the reaction Al(CH3CH(CH2)CH3)F* → AlF* + CH3CH(CH2)CH3* on Al-terminated D023-ZrAl3(110) was studied in r2SCAN+rVV10//rev-vdW-DF2 (remark: the same calculation in rev-vdW-DF2 missed its lab check), where its activation barrier from the adsorbed reactant equals 0.59 eV.
A surface Ir atom (bonded to 9 Ir, and to N of the adsorbate; 0.1 Å above the adsorbate-free surface's top heavy atom) beside intact adsorbed HNEt2 on bare Ir(111) surface (adsorbate coverage of 0.98 per nm²) was studied in r2SCAN+rVV10, where its shortest bond length Ir-Ir equals 2.73 Å, its longest bond length Ir-Ir equals 2.76 Å and its bond length Ir-N (to the adsorbate) equals 2.19 Å.
The reaction Zr* + 4 F* + 4 HCl(g) → Zr vacancy + ZrCl4(g) + 4 HF(g) at a top Zr atom (originally bonded to 6 F; already out on the surface, 6.4 Å from its lattice site) on F-terminated m-ZrO2(-111) (18.0 F nm⁻²) (on a reconstructed surface, cell area 1.33 nm²) was studied in RPBE//r2SCAN+rVV10 (remark: r2SCAN+rVV10 missed its lab check on which materials etch; the surface has many rebuilt forms, and lower ones may exist; the surface is metastable, as it has a lower form), where its overall reaction energy per atom removed equals 1.87 eV.
polar orthorhombic Hf0.5Zr0.5O2 (space group 29) with cation-site Li at 6.25% and compensating O vacancies on 4.69% of the O sublattice (0 GPa, one Hf15Zr15Li2O61 quasirandom supercell, spatially uniform +P to −P switching, cross-plane oxygen motion through Pbcm) was studied in r2SCAN (remark: not checked against measurements; the polar phase is strongly distorted), where its switching barrier equals 174.1 meV per formula unit, its energy of the reversed state relative to the start, with the dopants left in place equals 26.3 meV per formula unit and its spontaneous polarization (half the charge switched along c) equals 71.3 μC/cm².
Within HSEsol, Mg on Al's site next to Y on Al's site in wurtzite AlN in P63mc (in its lowest form at each charge) (remark: not checked against measurements) is found to have a transition level above valence band (0/-1) of 0.93 eV, a pressure coefficient of the transition level's height above the valence band (0/-1) of 6 meV/GPa and a pressure coefficient of the transition level's depth below the conduction band (0/-1) of 37 meV/GPa.
Within one-shot HSE06 on r2SCAN+rVV10 orbitals and geometries, a freestanding (110)-oriented rutile TiO2 (P42/mnm) film 6 cation layers thick (unpassivated slab, 2×1 in-plane supercell, 1 Ba in place of Ti and 1 missing O per 38 Å², dopants in the second cation plane) (remark: the same calculation in r2SCAN+rVV10 missed its lab check) is found to have a segregation energy from the film's middle (negative if favorable) of -0.861 eV per Ba.
Within r2SCAN, Al-for-Ni substitution at the coincidence-site-lattice interface of NiSi2(111) (Si-terminated) and TaN(0001) (WC-type, Ta-terminated) (solute at the most open of the Ni sites, 0.88 nm² of interface per solute, matching 7:12 surface unit cells, rotated 10.9°, TaN at -1% and -1% strain) (remark: not checked against measurements; an idealized interface, with no sites tried inside the TaN) is found to have a segregation energy from a substitutional site in bulk NiSi2 (negative if bound) of -1.24 eV.
Within LAK on r2SCAN geometries, a Ga atom (bonded to 4 O; 3.98 Å from the defect) at interstitial H (charge +1; as a hydroxyl; nearest metals Zn at 2.4 Å, Zn at 2.5 Å, Zn at 2.5 Å, Zn at 2.6 Å and Zn at 2.6 Å) in amorphous Ga-Zn-O with Ga:Zn = 1:5 (remark: such values missed their lab check; a learned potential made the glass) is found to have a quadrupole coupling C_Q of ⁷¹Ga of -13.2 MHz.
Ti on Hf's site next to a vacancy of O in HfSiO4 in I41/amd (charge +1, spin 1/2, about Cs symmetry, nucleus: Ti with 7 O at 2.02 to 2.50 Å, part of the defect and with the most spin) was studied in DD-PBE0 on HSE06 geometries (remark: transition-metal guests' couplings missed their lab check; the orbital term is left out, and may be large), where its axial ⁴⁷Ti hyperfine coupling b (A∥ = a + 2b) equals 16.9 MHz.
oxygen vacancy near the a-Hf0.5Zr0.5O2/a-SiO2 interface (0.3 Å into the amorphous Hf0.5Zr0.5O2 from interface 1, total charge 0, reaction: the O vacancy + H2 → 2 H on its cations) was studied in r2SCAN+rVV10 (remark: one path at one site in one model; the H2 is bound to the site; the reactants have a lower arrangement; not checked against measurements), where its energy of the initial state relative to the neutral site alone and H2 in the gas equals 0.32 eV.
Within B3LYP-D4/C-PCM, transition state 1 in the aqueous-phase Si–O scission of the SiO2 model cluster Si(OH)3-OSi(OH)3 by H3PO4 (1 further explicit water, etchant at 1 mol/L, associative path; at this point: Si-O forms and H transfer) is found to have a Si-O distance (bond to the leaving group) of 1.633 Å, a magnitude of the imaginary frequency of 150 cm-1, a Si-O distance (forming bond) of 2.207 Å and an angle between the forming bond and the bond to the leaving group of 88 degrees.
a single gallium adatom on a bare RuAl(110) surface was studied in rev-vdW-DF2, where its distance to the nearest Ru atom (at the easiest hop's saddle) equals 2.36 Å, its height above the clean surface's outermost atom (at the easiest hop's saddle) equals 2.36 Å, its Bader charge (at the easiest hop's saddle) equals 0.33 e and its magnitude of its Hirshfeld spin moment (at the easiest hop's saddle) equals 0.00 μB.
one Bi atom adsorbed on bare β-Mo2N-type tetragonal W2N(001) was studied in rev-vdW-DF2 (remark: the same calculation in r2SCAN+rVV10 missed its lab check on barriers; the surface is metastable, as it has a lower form), where its hopping diffusion barrier in the easiest direction equals 1.504 eV.
I elimination from adsorbed SiH2I2 to adsorbed SiH2I on Si-terminated TaSi2(10-12) already carrying 6.5 I/nm² (supercell area of 1.53 nm²) was studied in r2SCAN+rVV10//rev-vdW-DF2 (remark: the same calculation in rev-vdW-DF2 missed its lab check on clean surfaces' barriers; the barrier may be far too high, as the path may not begin at the reactant's lowest pose; the layer rearranges into a higher form than its reference, and a lower one may exist; the search may have missed a lower arrangement of the layer; it binds differently on the clean surface), where its energy of the transition state less that on the clean surface, both relative to the gas equals 3.08 eV.
A Cl atom (in Cl3Ta; bonded to Ta; accepting an H bond from O; Cl-Ta 2.37 Å) of the adsorbed product of the step O-H* + O-TaCl4* → (O)2TaCl3* + HCl (earlier: TaCl5 binds at O-H and loses Cl as HCl) on amorphous SiO2 surface with OH at an areal density of 4.1 nm⁻² (adsorbate coverage of 0.69 per nm²) was studied in HSE06 ΔSCF on r2SCAN+rVV10 geometries (remark: not checked against measurements; one small patch, and a learned potential made the glass; the surface is metastable, as it has a lower form; the product may have lower forms), where its core-level Cl 2p3/2 binding-energy shift (relative to Cl bonded to Ta in gaseous TaCl5, a mean over 5 such atoms) equals -1.09 eV.
An N atom (bonded to 4 Ga at 1.92 to 1.97 Å; 3.2 Å from the defect's centre; 3.5 Å into the GaN from the interface at the N face (000-1) of GaN) at an N vacancy (charge -1; 3.6 Å into the GaN from the interface at the N face (000-1) of GaN) in a stack of pseudomorphic Al0.25Ga0.75N on GaN(0001) was studied in HSE06 ΔSCF (remark: atoms' shifts narrowly missed their lab check; one small model of the interface; the alloy is an ordered stand-in), where its core-level N 1s binding-energy shift (relative to the same atom without the defect) equals -0.63 eV.
Within PBEsol ΔSCF on r2SCAN+rVV10 geometries, a surface O atom (bonded to Ga and In, and to Hf of the adsorbate; 0.4 Å below the adsorbate-free surface's top heavy atom) beside the adsorbed product of the step O-H* + O-Hf(NEtMe)3* → (O)2Hf(NEtMe)2* + HNEtMe (earlier: Hf(NEtMe)4 binds at O-H and loses NEtMe as HNEtMe) on amorphous InGaZnO4 with 6.9 OH per nm² (coverage 0.86 per nm²) (remark: its lab check passed, but had no case like this; one small patch, and a learned potential made the glass; the surface is metastable, as it has a lower form; the product may have lower forms) is found to have a core-level O 1s binding energy (from the vacuum level of the adsorbate-free surface, calibrated to one measured line) of 535.23 eV and a core-level O 1s binding-energy shift (relative to the substrate's own line) of 0.59 eV.
Within TASK on r2SCAN geometries, C-doped InAlP2 (P-4m2, 1.4×10²¹ cm⁻³, 12.5% of In sites substituted) (long-range-ordered alloy, q = 0 dopant with periodic images, r2SCAN lattice of the undoped host, site point group m, no SOC) (remark: not checked against measurements; another form is close in energy, and other methods may prefer it) is found to have a shift on doping of the lowest level into which the conduction band edge splits (majority spin) of 0.009 eV, a spectral weight of the lowest level into which the conduction band edge splits (majority spin) of 43 %, a shift on doping of the second-lowest level into which the conduction band edge splits (majority spin) of 0.235 eV, a spectral weight of the second-lowest level into which the conduction band edge splits (majority spin) of 16 %, a shift on doping of the third-lowest level into which the conduction band edge splits (majority spin) of 0.705 eV and a spectral weight of the third-lowest level into which the conduction band edge splits (majority spin) of 18 %.
the gas-phase dissociative electron attachment e⁻ + Co(CO)(NO)(thf) → Co(CO)(thf)⁻ (as loosely held pieces) + NO (thf: tetrahydrofuran) was studied in B2GP-PLYP-D3(BJ)//ωB97X-D3(BJ) (remark: not checked against measurements; the double hybrid and the other functionals disagree), where its thermochemical threshold energy at 0 K equals 1.27 eV.
an N vacancy plus F close to the interface between SiO2 and the (1-100) face of GaN (0.5 Å from interface 1 on the GaN side) was studied in TASK (remark: one site in one model; the same calculation in HSE06 missed its lab check), where its transition level above valence band of GaN (+2/0) equals 1.37 eV.
OH adsorption on TiN(111) carrying a complete F overlayer in the positions of the next N plane (coverage 1.08 per nm², reacted: split into O (on Ti) and HF (with F from the surface, unbound), 1 O-H bond opened) was studied in r2SCAN+rVV10 (remark: not checked against measurements; an idealized termination; other products may be lower), where its reactive adsorption energy from the gas (negative if exothermic) equals -3.78 eV.
the reaction of Ga(CH3O)2F with CH3OH to form Ga(CH3O)3 and HF in the gas phase was studied in collision-limit rate theory on PBE0-D3(BJ)//ωB97X-D3(BJ) (remark: the same calculation in ωB97M-V missed its lab check on rates; no saddle was found, and the real rate may be far lower), where its log10 of an upper bound on the rate constant in cm³ molecule⁻¹ s⁻¹ (100 °C, high-pressure limit) equals -14.2, its log10 of an upper bound on the rate constant in cm³ molecule⁻¹ s⁻¹ (200 °C, high-pressure limit) equals -13.4, its log10 of an upper bound on the rate constant in cm³ molecule⁻¹ s⁻¹ (300 °C, high-pressure limit) equals -12.8 and its log10 of an upper bound on the rate constant in cm³ molecule⁻¹ s⁻¹ (400 °C, high-pressure limit) equals -12.4.
Ag diffusion via vacancies in TiSi in #62 (on the Ti site, paired with a V_Ti, axes b < c < a) was studied in PBEsol on r2SCAN geometries (remark: the same calculation in r2SCAN missed its lab check), where its activation energy of diffusion at a fixed vacancy concentration equals 2.89 eV.
extra H atom at an interstitial site near the amorphous La2O3/amorphous HfO2 interface (distance to interface 1 = 0.7 Å, in a-La2O3, CN(O) = 1 at q = +1, CN(Hf) = 1 and CN(La) = 2 at q = -1) was studied in TASK (remark: one site in one model; a metastable level in HSE06; not converged with the cell's size; the same calculation in HSE06 missed its lab check), where its transition level above valence band of amorphous La2O3 (0/-1) equals 0.42 eV.
Within LAK on r2SCAN geometries, an O atom (bonded to 1 In and 2 Zn; 3.20 Å from the defect) at an O vacancy (charge 0; the missing O was bonded to 1 In and 3 Zn; nearest metals Zn at 1.8 Å, Zn at 1.9 Å, In at 2.2 Å, Zn at 2.8 Å and Zn at 3.4 Å) in amorphous In-Zn-O with In:Zn = 1:3 (remark: such values missed their lab check; a learned potential made the glass) is found to have a quadrupole coupling C_Q of ¹⁷O of 4.07 MHz.
GaSb (F-43m) with Mg on 1.56% of the Ga sites (2.7×10²⁰ cm⁻³) (periodic array of neutral dopants, at the undoped r2SCAN+rVV10 lattice, no spin-orbit coupling) was studied in TASK on r2SCAN geometries (remark: the same calculation in HSE06 missed its lab check), where its calculated change in the band gap on doping (between the host-like band edges) equals -0.003 eV.
Within binary-encounter-Bethe (BEB) theory on G0W0 levels//ωB97X-D3(BJ), gaseous SnH3(SH) (name: trihydrido(sulfanyl)tin) (remark: this method missed its lab check) is found to have a peak total electron-impact ionization cross section of 9.82 Å².
The ligand transfer F* + PCl3 → Cl* + PFCl2, which hands Cl to a top Li atom (originally bonded to 5 F) on LiF(100) surface (1.18 nm² supercell) was studied in r2SCAN+rVV10 (remark: the saddle covers only part of the step), where its zero-point correction to the activation barrier (from the adsorbed state) equals -0.01 eV and its zero-point correction to the transition-state energy (relative to the separated reactants) equals -0.01 eV.
The reaction Ta(NMe2)5 → Ta(NMe2)4* + NMe2* (dissociative adsorption) on pristine Al(111) surface (1.10 nm² supercell) was studied in RPBE//r2SCAN+rVV10 (remark: r2SCAN+rVV10 missed its lab check on barriers; a lower path may exist; a structure isn't fully relaxed; the saddle may be that of another motion), where its reverse barrier equals 0.51 eV.
α-PbO2-type TiO2 with 1 Bi for Ti and 1 Ta for Ti in 16 formula units (lowest arrangement found, stress-free) was studied in PBEsol (remark: the same calculation in r2SCAN+rVV10 missed its lab check; the rutile cell can't hold a distortion that may lower it; these methods wrongly put other TiO2 phases below rutile; the α-PbO2-type cell's phonons weren't tested), where its energy relative to the rutile phase equals -40.3 meV per formula unit.
Within DD-PBE0 on HSE06 geometries, a Zn-on-Al substitution neighboring a F-on-O substitution in α-Al2O3 in #167 (charge +1, spin 1/2, about C1 symmetry, nucleus: Al with 6 O at 1.85 to 1.95 Å, 1.95 Å from the atom with the most spin) (remark: the isotropic part lacks core polarization) is found to have an isotropic ²⁷Al hyperfine coupling a of -15.2 MHz and an axial ²⁷Al hyperfine coupling b (A∥ = a + 2b) of 1.06 MHz.
interstitial hydrogen near the Si2N2O/Si(001) heterointerface (bonded to 1 Si (charge +1) or 1 Si (charge -1), 1.0 Å into Si from interface 1) was studied in HSE06 (remark: one site in one model; one charge is only metastable; includes a wider rearrangement of the stack; its depth differs with its charge; this method missed its lab check), where its transition level above valence band of Si (+1/-1) equals 2.04 eV, its transition level below conduction band of Si (+1/-1) equals -0.91 eV, its transition level above valence band of amorphous Si2N2O (+1/-1) equals 3.54 eV and its transition level below conduction band of amorphous Si2N2O (+1/-1) equals 1.47 eV.